Simulation summary

## Au2 Bi1 Sr2, slab cut parallel to the (110) plane, approximately 14 Å thick, indexed in the ordered unit cell, with Ba on the outermost Sr sites
HISS results
calculated VBM–CBM gap: 0.0 eV

## magnesium diboride, slab cut parallel to the (10-11) plane, ca. 11 Å thick, outermost magnesium exchanged for gold
DFT-HSE06 results
calculated VBM–CBM gap: 0.0 eV

## Mo3 Ru5 (11-20) [#187], t_film = 6.8 Å
DFT-PBEsol results
calculated VBM–CBM gap: 0.0 eV

## Co1 S4 Ti2 (001) [#12], t_film = 15.3 Å
DFT-PBEsol results
calculated VBM–CBM gap: 0.0 eV

## Cu2 Te3 Zr1 (001) [#12], t_film = 21.4 Å
DFT-PBEsol results
calculated VBM–CBM gap: 0.0 eV

## Pt4 Ru5 [#139]
HISS results
calculated VBM–CBM gap: 0.0 eV

## CuZrF6 [C2/m], (001) surface, 8.3 Å film
DFT-PBEsol results
calculated VBM–CBM gap: 0.4 eV

## O1 Po2 S3 [#224]
DFT (LDA) results
calculated VBM–CBM gap: 0.0 eV

## Cd3 Mg1 S3 Se1 (11-20) [#156], t_film = 10.4 Å
DFT-r2SCAN results
calculated VBM–CBM gap: 2.2 eV

## Mo3 Se4 Te4 W1 [#8]
HSE06+D3 results
calculated VBM–CBM gap: 1.2 eV

## Bi1 In1 Mg1 Sn1, slab cut parallel to the (110) plane, approximately 7 Å thick, indexed in the ordered unit cell, with Tl on the outermost In sites
DFT-HSE06 results
calculated VBM–CBM gap: 0.0 eV

## Ag1 Au1 Ga1 Y1 [#44]
DFT-HSE06 results
calculated VBM–CBM gap: 0.0 eV

## Hf2RuAu6 [C2/m]
HLE17 results
calculated VBM–CBM gap: 0.0 eV

## Li1 Na1 Te1 (010) [#62], t_film = 4.6 Å
DFT-HSE06 results
calculated VBM–CBM gap: 2.7 eV

## Pd2Ni2GeTi [P4mm]
DFT-r2SCAN results
calculated VBM–CBM gap: 0.0 eV

## Al3 Mn4 Ta1 [#123]
HISS results
calculated VBM–CBM gap: 0.0 eV